Relaxed structures from a DFT study of interstitial O near the interface of amorphous HfO2 on monolayer MoS2

They can include metastable forms and reference structures, such as a clean host or a free molecule. Learned potentials proposed many of the starting structures, and made any amorphous part.

A periodic cell (H16Hf92Mo32O193S64, charge -1, net moment 1 μB), relaxed in HSE06+D3(BJ):
397
Lattice="12.6898 10.9897 0 -12.6898 10.9897 0 0 0 19.6023" pbc="T T T"
S -5.056 6.838 1.532
S -1.859 6.826 1.529
S 7.636 6.84 1.527
S -0.266 9.591 1.528
S -5.056 12.332 1.533
S 7.635 12.332 1.542
S -6.647 15.075 1.539
S -3.444 15.07 1.542
S 6.045 15.076 1.547
S -1.859 17.817 1.521
S 1.312 17.823 1.549
S -0.264 20.585 1.529
S 1.302 1.339 1.566
S -3.444 4.081 1.551
S -0.273 4.081 1.561
S 2.875 4.08 1.579
S 1.307 6.83 1.551
S 4.448 6.848 1.57
S -9.796 9.596 1.553
S -6.644 9.589 1.561
S -3.455 9.604 1.559
S 2.894 9.596 1.553
S 6.045 9.593 1.568
S 9.235 9.607 1.556
S -8.234 12.333 1.557
S -1.861 12.339 1.566
S 1.303 12.33 1.561
S 4.459 12.335 1.563
S 10.829 12.341 1.575
S -0.27 15.07 1.553
S 2.88 15.073 1.582
S 4.449 17.84 1.576
Mo -0.279 0.415 3.097
Mo -1.864 3.186 3.105
Mo 1.298 3.165 3.116
Mo -6.634 5.924 3.08
Mo -3.463 5.927 3.064
Mo -0.28 5.919 3.086
Mo 2.885 5.918 3.102
Mo 6.056 5.923 3.072
Mo -8.219 8.677 3.103
Mo -5.056 8.665 3.072
Mo -1.853 8.663 3.056
Mo 1.307 8.665 3.078
Mo 4.469 8.674 3.102
Mo 7.635 8.664 3.072
Mo -9.81 11.417 3.106
Mo -6.637 11.418 3.088
Mo -3.47 11.428 3.08
Mo -0.281 11.404 3.091
Mo 2.879 11.417 3.106
Mo 6.052 11.421 3.096
Mo 9.222 11.428 3.089
Mo -8.218 14.162 3.097
Mo -5.049 14.168 3.065
Mo -1.864 14.174 3.096
Mo 1.298 14.156 3.113
Mo 4.473 14.163 3.103
Mo 7.641 14.168 3.074
Mo -3.462 16.915 3.057
Mo -0.279 16.91 3.078
Mo 2.885 16.911 3.106
Mo -1.852 19.652 3.052
Mo 1.306 19.656 3.079
S 1.285 1.325 4.639
S -3.469 4.109 4.615
S -0.282 4.105 4.643
S 2.898 4.088 4.647
S -5.044 6.842 4.609
S -1.883 6.84 4.596
S 1.304 6.839 4.63
S 4.485 6.833 4.626
S 7.647 6.836 4.602
S -9.81 9.578 4.634
S -6.623 9.586 4.634
S -3.454 9.564 4.574
S -0.276 9.561 4.6
S 2.878 9.577 4.635
S 6.066 9.582 4.636
S 9.239 9.556 4.57
S -8.214 12.331 4.636
S -5.056 12.346 4.616
S -1.889 12.328 4.622
S 1.281 12.313 4.634
S 4.47 12.332 4.642
S 7.634 12.345 4.625
S 10.809 12.331 4.634
S -6.62 15.087 4.611
S -3.468 15.095 4.609
S -0.286 15.098 4.632
S 2.896 15.079 4.649
S 6.069 15.089 4.619
S -1.882 17.826 4.59
S 1.299 17.829 4.629
S 4.483 17.829 4.633
S -0.278 20.55 4.604
H -3.757 10.137 6.689
H 9.051 10.087 6.663
H -1.401 7.366 7.013
H -3.561 3.413 7.056
H -3.682 14.398 7.144
H -1.472 18.415 7.06
O -10.197 12.933 7.19
O 2.407 12.954 7.187
O -0.795 10.629 7.285
O -3.562 10.805 7.348
O 9.193 10.755 7.335
O -0.64 13.538 7.314
O -0.52 7.477 7.381
O 11.969 10.675 7.366
O -0.573 18.491 7.39
O 6.734 6.295 7.548
Hf -1.964 12.151 7.54
H -6.354 16.405 7.45
H 6.308 16.411 7.471
O -0.512 2.502 7.563
O -5.962 6.289 7.57
O 3.611 6.65 7.559
O -8.276 9.66 7.595
Hf 10.752 12.198 7.55
O 1.566 15.715 7.583
O 3.634 17.595 7.599
O 1.648 4.676 7.66
O 5.307 14.859 7.748
O 4.269 9.774 7.8
O 9.104 13.836 7.839
O -7.331 14.898 7.777
O -10.755 9.697 7.899
O -3.754 13.817 7.914
O 1.875 9.737 7.984
Hf -9.533 11.35 8.138
O -7.476 12.084 8.111
O -1.65 5.033 8.245
O 5.086 12.061 8.245
Hf 3.577 15.71 8.213
Hf 3.646 4.788 8.264
Hf 3.046 11.47 8.309
Hf 1.022 13.814 8.326
O -1.646 15.955 8.348
Hf -0.064 9.251 8.442
Hf 1.212 2.756 8.476
O -5.205 9.05 8.477
O 7.549 8.982 8.458
Hf 0.115 16.802 8.548
Hf 0 20.242 8.457
Hf 0.144 5.759 8.56
Hf -9.362 8.207 8.638
Hf 3.243 8.201 8.642
Hf -6.096 13.573 8.657
Hf 6.5 13.552 8.692
Hf 5.952 10.209 8.793
Hf -6.817 10.275 8.907
O 1.329 18.466 9.036
O 1.309 7.459 9.076
Hf -5.506 7.143 9.236
O 7.423 11.686 9.189
Hf 7.213 7.053 9.257
O -5.232 11.702 9.266
O 1.001 12.085 9.307
O -3.601 6.451 9.367
O -2.017 8.879 9.391
Hf -3.659 10.1 9.414
Hf 9.067 10.073 9.389
O -2.252 11.723 9.435
O 10.331 11.748 9.403
O -3.561 17.43 9.403
O -1.981 19.878 9.426
Hf -3.064 4.464 9.485
O 5.288 8.056 9.544
O -11.16 12.015 9.496
O 2.959 14.151 9.512
O 7.519 15.253 9.533
O 3.06 3.289 9.581
O -7.425 8.017 9.608
O -5.205 15.395 9.568
Hf -3.082 15.407 9.607
O -8.789 10.605 9.899
O 0.57 4.201 9.952
O 0.662 15.242 9.951
O 3.669 5.649 10.129
O 3.651 16.502 10.086
O 3.133 11.151 10.312
O -0.519 6.512 10.399
O 0.462 9.647 10.394
O -0.508 17.526 10.398
O 0.557 20.641 10.393
O -6.743 13.526 10.523
O 5.827 13.545 10.54
O -1.707 3.224 10.563
O -1.569 14.206 10.573
O 5.771 10.493 10.724
O 3.067 8.316 10.779
O -4.231 8.541 10.817
O 8.454 8.542 10.84
O 3.08 19.111 10.807
Hf -2.49 7.371 10.899
O -6.47 10.298 10.928
Hf -2.466 18.374 10.929
O -6.141 6.185 11.015
O -4.141 13.662 11.043
O 6.507 6.24 11.079
Hf 0.886 7.847 11.186
Hf 1.142 11.481 11.194
O 8.347 13.579 11.16
Hf 0.95 18.819 11.162
O -2.465 5.37 11.334
Hf 4.633 6.985 11.306
O 8.719 10.942 11.29
O -3.808 10.961 11.319
Hf -2.402 12.581 11.313
Hf 10.118 12.586 11.279
Hf 2.821 14.996 11.347
Hf 4.627 17.781 11.334
Hf 2.898 4.061 11.434
Hf -11.643 11.47 11.406
O -2.434 16.354 11.377
Hf 6.9 12.046 11.514
Hf -5.62 12.065 11.495
Hf 6.855 15.144 11.538
Hf -0.547 4.664 11.633
Hf -5.846 15.164 11.553
Hf -0.51 15.689 11.626
Hf -8.422 10.047 11.754
Hf 4.028 10.192 11.835
O 11.767 11.588 11.832
O 1.464 5.526 11.946
O 1.491 16.543 11.935
O 1.823 2.37 12.029
O -1.047 8.214 12.1
O 1.759 13.292 12.074
O -1.018 19.209 12.115
O 4.862 4.315 12.244
O -0.663 11.753 12.185
O 4.831 15.427 12.184
O -10.323 10.314 12.387
O -7.386 8.459 12.493
O 5.219 8.619 12.497
O 2.124 10.324 12.54
Hf -4.475 9.335 12.724
O -7.801 11.639 12.749
Hf 8.301 9.354 12.757
O 4.793 11.687 12.846
O -4.488 4.712 13.037
O -3.44 7.433 12.98
O 1.515 7.939 13.045
O -4.488 15.721 13.025
O -3.412 18.435 12.987
O 1.512 18.983 13.037
O 3.753 6.569 13.144
O -5.833 13.518 13.065
O 6.769 13.522 13.123
O 3.727 17.554 13.195
O 7.223 10.945 13.285
O -5.354 10.996 13.338
O -2.858 12.74 13.297
O 9.88 12.751 13.31
O -0.358 3.576 13.366
O -0.366 14.615 13.355
O 0.628 0.628 13.522
O -2.736 9.832 13.478
O 10.03 9.865 13.456
O 2.759 15.048 13.612
O 2.764 4.084 13.659
O -0.492 6.171 13.677
O -0.464 17.173 13.657
Hf 1.771 6.11 13.994
Hf -1.654 7.983 14.025
Hf 11.295 11.368 14.031
Hf 1.774 17.127 13.989
Hf -1.606 18.959 14.045
Hf 1.348 2.596 14.143
Hf -1.534 11.354 14.112
Hf 1.322 13.619 14.129
O -6.661 5.966 14.191
O 6.03 5.99 14.18
Hf 5.022 7.774 14.341
Hf 8.568 14.048 14.262
Hf -4.139 14.062 14.269
Hf 1.621 20.558 14.328
Hf 4.631 4.518 14.405
Hf -4.622 6.325 14.395
Hf -7.688 7.741 14.364
O -5.514 8.354 14.408
O 7.184 8.361 14.388
Hf 1.609 9.493 14.399
Hf -6.769 11.94 14.429
Hf 4.614 15.491 14.383
Hf -4.623 17.327 14.378
O -0.429 9.621 14.504
Hf 5.921 11.95 14.482
O -0.423 20.528 14.634
O 1.735 11.574 14.684
O -9.134 9.125 14.825
O 3.57 9.143 14.842
O -10.521 11.612 14.838
O -2.666 6.242 15.136
O -7.924 13.529 15.092
O 4.732 13.521 15.106
O -2.677 17.202 15.114
Hf -1.097 4.827 15.209
Hf -1.107 15.817 15.168
O 0.951 4.608 15.338
O -0.235 12.783 15.327
O 0.952 15.595 15.311
O 1.351 7.573 15.386
O 1.416 18.597 15.361
O -0.071 1.802 15.517
O -2.456 3.302 15.463
O -4.811 4.58 15.519
O 3.459 5.881 15.469
O 7.544 12.84 15.539
O -5.172 12.852 15.535
O -2.484 14.309 15.454
O -4.844 15.575 15.501
O 3.444 16.823 15.475
O -7.012 10.357 15.636
O 5.696 10.362 15.676
O 9.889 8.748 15.848
O 10.348 11.547 15.765
O -2.495 11.569 15.797
O -2.706 8.76 15.871
O 2.265 13.637 16.105
O 2.313 2.681 16.169
O -7.456 7.84 16.386
O 5.264 7.853 16.364
O -0.694 17.599 16.383
O -0.684 6.542 16.493
O -4.84 6.995 16.484
O 7.861 6.975 16.467
Hf 7.111 8.95 16.556
Hf -5.631 8.959 16.554
O 1.654 9.721 16.64
O -11.048 9.753 16.631
O -7.379 15.522 16.576
O 5.304 15.513 16.579
Hf 1.295 11.759 16.714
Hf -8.809 9.578 16.831
Hf 3.921 9.57 16.846
Hf -11.375 11.801 16.86
Hf -1.45 13.123 17.01
Hf -1.429 2.126 17.055
Hf -2.495 7.172 17.115
O -4.606 10.566 17.138
O 8.107 10.593 17.098
Hf -8.425 13.534 17.091
Hf 4.234 13.518 17.087
O -0.843 15.125 17.146
Hf -2.517 18.164 17.081
O -0.822 4.099 17.19
Hf 0.835 18.789 17.202
Hf 1.257 4.043 17.321
Hf -5.479 5.111 17.314
Hf 0.844 7.771 17.256
Hf -2.41 10.235 17.338
Hf 10.297 10.243 17.296
O 3.345 11.574 17.303
Hf 1.232 15.03 17.28
Hf -5.464 16.099 17.311
Hf 3.832 6.05 17.439
O -0.604 11.167 17.398
O -9.32 11.578 17.366
Hf 3.805 17.038 17.436
O 12.101 11.199 17.544
Hf -4.926 12.587 17.49
Hf 7.75 12.595 17.505
O 3.088 7.973 17.802
O 1.632 16.976 17.821
O 3.057 18.965 17.792
O 1.672 5.98 17.866
O -1.045 8.518 17.93
O -6.864 12.611 17.911
O 5.799 12.613 17.899
O -1.084 19.518 17.884
O 0.553 13.258 17.998
O 3.251 15.052 18.045
O 0.64 2.295 18.137
O 3.303 4.08 18.071
O -7.049 9.541 18.113
O 5.688 9.495 18.133
O -4.837 14.47 18.129
O 7.825 14.474 18.148
O -3.508 5.705 18.217
O 8.961 8.579 18.224
O -2.928 12.304 18.173
O 9.737 12.305 18.152
O -3.503 16.703 18.216
O -3.67 8.578 18.264
H -6.875 10.434 18.436
O -7.021 6.11 18.514
O 5.7 6.13 18.507
H 5.87 10.368 18.5
H -3.133 4.917 18.614
H -3.121 15.915 18.609
H -6.846 6.896 19.036
H 5.879 6.94 18.991
H -3.762 8.473 19.211
H 8.849 8.473 19.169

A periodic cell (H16Hf92Mo32O193S64, charge -2), relaxed in HSE06+D3(BJ):
397
Lattice="12.6898 10.9897 0 -12.6898 10.9897 0 0 0 19.6023" pbc="T T T"
S -3.448 4.071 1.544
S -5.058 6.828 1.532
S -1.861 6.815 1.53
S 7.633 6.822 1.526
S -0.271 9.578 1.532
S 9.232 9.59 1.549
S -5.057 12.319 1.539
S 7.631 12.319 1.534
S -6.649 15.061 1.54
S -3.447 15.056 1.544
S 6.041 15.065 1.542
S -1.86 17.802 1.52
S 1.309 17.81 1.549
S -0.264 20.57 1.524
S 1.302 1.327 1.561
S -0.274 4.07 1.558
S 2.872 4.066 1.58
S 1.304 6.817 1.552
S 4.444 6.831 1.568
S -9.797 9.583 1.552
S -6.646 9.577 1.563
S -3.459 9.593 1.565
S 2.889 9.581 1.552
S 6.04 9.577 1.563
S -8.234 12.32 1.559
S -1.865 12.326 1.571
S 1.298 12.316 1.562
S 4.454 12.321 1.559
S 10.827 12.329 1.565
S -0.274 15.056 1.554
S 2.876 15.06 1.58
S 4.446 17.827 1.575
Mo -1.854 19.638 3.047
Mo -0.281 0.402 3.09
Mo -1.867 3.173 3.098
Mo 1.295 3.151 3.115
Mo -6.637 5.911 3.078
Mo -3.466 5.914 3.062
Mo -0.283 5.906 3.087
Mo 2.881 5.904 3.104
Mo 6.053 5.909 3.072
Mo 7.632 8.649 3.066
Mo -8.221 8.663 3.104
Mo -5.059 8.653 3.076
Mo -1.857 8.65 3.061
Mo 1.303 8.651 3.08
Mo 4.465 8.659 3.099
Mo -9.812 11.404 3.105
Mo -6.64 11.405 3.091
Mo -3.472 11.416 3.087
Mo -0.284 11.391 3.095
Mo 2.876 11.403 3.104
Mo 6.049 11.407 3.089
Mo 9.219 11.414 3.079
Mo -8.221 14.148 3.099
Mo 1.295 14.142 3.114
Mo 4.471 14.149 3.099
Mo -5.052 14.155 3.068
Mo -1.867 14.161 3.1
Mo 7.638 14.155 3.066
Mo -3.464 16.902 3.058
Mo -0.281 16.896 3.078
Mo 2.882 16.897 3.105
Mo 1.304 19.643 3.078
S 1.281 1.311 4.637
S -3.472 4.094 4.609
S -0.287 4.09 4.64
S 2.893 4.073 4.648
S -5.047 6.826 4.608
S -1.887 6.824 4.598
S 1.3 6.825 4.632
S 4.482 6.821 4.627
S 7.645 6.825 4.601
S -0.278 9.547 4.604
S 9.236 9.543 4.56
S -9.813 9.565 4.634
S -6.627 9.572 4.637
S -3.457 9.55 4.581
S 2.877 9.564 4.635
S 6.064 9.569 4.63
S -8.219 12.318 4.638
S -5.06 12.334 4.621
S -1.89 12.317 4.628
S 1.28 12.3 4.636
S 4.47 12.318 4.638
S 7.633 12.331 4.616
S 10.804 12.317 4.622
S -6.625 15.075 4.613
S -3.471 15.084 4.612
S -0.287 15.085 4.634
S 2.895 15.065 4.648
S 6.067 15.074 4.614
S -1.884 17.815 4.589
S 1.297 17.817 4.629
S 4.481 17.815 4.632
S -0.282 20.538 4.6
H 9.035 10.068 6.642
H -3.749 10.129 6.703
H -3.608 3.431 7.063
H -1.429 7.348 7.053
H -3.667 14.393 7.148
H -1.478 18.411 7.088
O -10.202 12.936 7.189
O 2.397 12.951 7.187
O -0.796 10.622 7.289
O 9.183 10.743 7.305
O -0.635 13.531 7.32
O -0.538 7.465 7.39
O 11.96 10.673 7.374
O -3.561 10.803 7.357
O -0.573 18.488 7.4
O -0.525 2.499 7.545
O 6.742 6.288 7.546
Hf 10.738 12.195 7.518
H -6.358 16.402 7.459
H 6.316 16.425 7.463
O -5.961 6.307 7.558
O 3.606 6.638 7.565
O -8.278 9.664 7.595
Hf -1.961 12.147 7.555
O 1.568 15.718 7.594
O 3.633 17.603 7.592
O 1.637 4.673 7.666
O 5.306 14.863 7.737
O 4.262 9.77 7.79
O 9.059 13.842 7.836
O -7.333 14.895 7.785
O -10.756 9.697 7.895
O -3.739 13.811 7.917
O 1.87 9.733 7.982
Hf -9.542 11.355 8.146
O -7.477 12.085 8.116
O 5.077 12.065 8.234
Hf 3.583 15.721 8.216
Hf 3.637 4.771 8.275
O -1.664 5.029 8.254
Hf 3.042 11.466 8.307
Hf 1.027 13.817 8.333
O 7.539 8.981 8.44
Hf -0.069 9.24 8.446
O -1.626 15.945 8.361
Hf 1.194 2.749 8.478
O -5.203 9.047 8.491
Hf 0.004 20.244 8.47
Hf 0.135 5.748 8.578
Hf -9.362 8.211 8.643
Hf 3.24 8.195 8.639
Hf 0.124 16.811 8.562
Hf -6.096 13.57 8.666
Hf 6.507 13.563 8.686
Hf 5.945 10.213 8.78
Hf -6.819 10.274 8.911
O 1.335 18.467 9.041
O 1.304 7.456 9.074
Hf -5.506 7.134 9.242
O 7.408 11.685 9.158
Hf 7.215 7.055 9.255
O -5.23 11.702 9.272
O 1.006 12.09 9.314
O -3.598 6.462 9.376
O -2.016 8.88 9.398
Hf -3.66 10.098 9.43
Hf 9.055 10.075 9.368
O -2.248 11.721 9.448
O 10.277 11.769 9.357
O -3.556 17.426 9.392
O -1.988 19.886 9.42
Hf -3.075 4.469 9.501
O 5.286 8.046 9.536
O -11.186 12.006 9.482
O 2.963 14.162 9.508
O 7.492 15.298 9.522
O 3.048 3.273 9.583
O -7.426 8.017 9.605
O -5.197 15.386 9.571
Hf -3.076 15.405 9.612
O -8.789 10.605 9.896
O 0.554 4.186 9.952
O 0.694 15.247 9.989
O 3.68 5.624 10.136
O 3.642 16.522 10.085
O 3.137 11.141 10.309
O -0.513 6.509 10.415
O 0.465 9.648 10.393
O -0.513 17.531 10.399
O 0.567 20.629 10.397
O -6.741 13.526 10.53
O 5.811 13.553 10.525
O -1.715 3.229 10.56
O -1.559 14.21 10.585
O 5.769 10.487 10.713
O 3.07 8.305 10.774
O -4.224 8.545 10.833
O 8.441 8.535 10.819
O 3.082 19.128 10.815
Hf -2.485 7.368 10.917
O -6.476 10.3 10.93
Hf -2.469 18.38 10.924
O -6.143 6.204 11.029
O 6.512 6.235 11.076
O 8.318 13.594 11.101
O -4.136 13.662 11.056
Hf 0.884 7.849 11.19
Hf 1.149 11.481 11.198
Hf 10.09 12.592 11.24
Hf 0.96 18.814 11.192
O -2.466 5.369 11.344
Hf 4.632 6.97 11.299
O 8.687 10.941 11.264
O -3.808 10.966 11.332
Hf -2.399 12.584 11.326
Hf 2.781 15.023 11.334
Hf 4.626 17.794 11.343
Hf -11.708 11.466 11.411
O -2.439 16.359 11.377
Hf 2.91 4.022 11.459
Hf -5.628 12.061 11.509
Hf 6.883 12.053 11.502
Hf 6.839 15.153 11.533
Hf -5.836 15.162 11.563
Hf -0.516 15.705 11.642
Hf -0.538 4.647 11.663
O 11.672 11.513 11.719
Hf -8.437 10.063 11.759
Hf 4.036 10.18 11.834
O 1.485 5.487 11.949
O 1.474 16.596 11.943
O 1.853 2.327 12.023
O -1.043 8.224 12.106
O 1.76 13.297 12.071
O -1.023 19.211 12.108
O -0.656 11.75 12.188
O 4.822 15.445 12.177
O 4.877 4.302 12.256
O -10.319 10.367 12.394
O -7.405 8.475 12.503
O 5.226 8.605 12.492
O 2.131 10.312 12.532
Hf -4.46 9.34 12.741
Hf 8.278 9.349 12.735
O -7.78 11.661 12.738
O 4.797 11.688 12.831
O -4.501 4.721 13.03
O -3.43 7.436 12.99
O 1.523 7.922 13.039
O -4.472 15.716 13.03
O -3.419 18.435 12.973
O 3.758 6.553 13.135
O -5.826 13.522 13.077
O 6.778 13.523 13.101
O 1.506 19.042 13.058
O 3.717 17.561 13.196
O 7.218 10.947 13.275
O -2.84 12.739 13.309
O 9.859 12.77 13.267
O -0.33 3.562 13.372
O 10.009 9.859 13.425
O -5.352 10.996 13.351
O -0.363 14.628 13.361
O 0.548 0.619 13.458
O -2.72 9.83 13.49
O -0.486 6.157 13.636
O 2.743 15.07 13.598
O 2.787 4.032 13.68
O -0.467 17.19 13.678
Hf 1.792 6.077 13.991
Hf -1.635 7.966 14.038
Hf 11.281 11.372 13.955
Hf 1.76 17.19 14.007
Hf -1.607 18.983 14.036
Hf -1.514 11.345 14.119
Hf 1.326 13.634 14.126
Hf 1.44 2.415 14.175
O -6.668 5.982 14.189
O 6.044 5.975 14.177
Hf 5.026 7.75 14.338
Hf -11.083 9.726 14.342
Hf -4.126 14.059 14.277
Hf 8.579 14.064 14.255
Hf 4.645 4.493 14.418
Hf -4.624 6.334 14.396
Hf -7.714 7.758 14.374
O -5.514 8.367 14.412
O 7.185 8.359 14.377
Hf 1.63 9.481 14.39
Hf -6.774 11.945 14.439
Hf 4.598 15.519 14.368
Hf -4.613 17.327 14.376
O -0.409 9.61 14.512
Hf 5.926 11.965 14.47
O -0.439 20.55 14.631
O 1.743 11.576 14.67
O -9.169 9.105 14.838
O 3.6 9.16 14.821
O -10.383 11.59 15.021
O -2.66 6.22 15.125
O -7.896 13.527 15.138
O 4.74 13.544 15.086
O -2.667 17.219 15.116
Hf -1.058 4.8 15.165
Hf -1.104 15.831 15.198
O -0.224 12.783 15.328
O 0.955 15.613 15.321
O -2.444 3.3 15.438
O 0.98 4.652 15.358
O 1.412 7.569 15.373
O 1.366 18.626 15.383
O -0.01 1.84 15.537
O -4.811 4.591 15.518
O 3.5 5.886 15.468
O -5.158 12.842 15.535
O 7.549 12.857 15.521
O -2.473 14.311 15.469
O -4.828 15.575 15.504
O 3.438 16.855 15.474
O -7.034 10.361 15.638
O 5.713 10.39 15.678
O 10.394 11.566 15.733
O 9.879 8.759 15.833
O -2.482 11.563 15.802
O -2.684 8.75 15.869
O 2.277 13.646 16.093
O 2.361 2.713 16.215
O -0.661 6.59 16.411
O -7.463 7.845 16.395
O 5.289 7.871 16.351
O -4.837 7.008 16.486
O 7.868 6.976 16.461
Hf 7.139 8.964 16.539
O -0.702 17.566 16.456
Hf -5.648 8.963 16.55
O 1.68 9.722 16.626
O -7.357 15.527 16.604
O 5.305 15.531 16.574
O -11.048 9.761 16.701
Hf 1.317 11.759 16.7
Hf -8.833 9.613 16.836
Hf 3.948 9.579 16.83
Hf -11.305 11.811 16.903
Hf -1.387 2.137 17.042
Hf -1.429 13.11 17.015
Hf -2.468 7.156 17.098
O -4.593 10.55 17.138
O 8.125 10.619 17.067
Hf -8.413 13.534 17.144
Hf 4.25 13.534 17.073
Hf -2.523 18.186 17.083
O -0.82 4.133 17.17
Hf 0.867 7.775 17.233
O -0.828 15.103 17.165
Hf 0.838 18.798 17.221
Hf 1.266 4.066 17.32
Hf -5.478 5.125 17.31
Hf -2.389 10.219 17.339
Hf 10.321 10.274 17.262
O 3.365 11.582 17.288
Hf 1.247 15.034 17.282
Hf -5.446 16.1 17.314
Hf 3.856 6.054 17.445
O -0.581 11.153 17.392
Hf 3.811 17.059 17.435
O -9.299 11.599 17.544
Hf -4.898 12.58 17.489
Hf 7.767 12.613 17.485
O 12.116 11.223 17.554
O 3.123 7.983 17.797
O 1.653 16.977 17.834
O 3.066 18.977 17.803
O 1.682 6.001 17.877
O -1.014 8.501 17.931
O -6.822 12.612 17.933
O 5.814 12.629 17.888
O -1.096 19.547 17.872
O 0.582 13.246 17.995
O 3.265 15.053 18.043
O 3.327 4.108 18.107
O 5.717 9.504 18.125
O -7.053 9.553 18.112
O 9.75 12.328 18.125
O -4.798 14.468 18.12
O 7.824 14.49 18.15
O 0.634 2.337 18.151
O -3.495 5.707 18.212
O 8.938 8.601 18.205
O -2.904 12.281 18.183
O -3.491 16.719 18.228
O -3.618 8.569 18.275
H -6.882 10.451 18.427
O -7.014 6.125 18.522
O 5.727 6.164 18.511
H 5.9 10.382 18.481
H -3.126 4.899 18.575
H -3.098 15.926 18.598
H 5.907 7.006 18.936
H -6.837 6.93 19.012
H -3.672 8.434 19.221
H 8.812 8.523 19.151
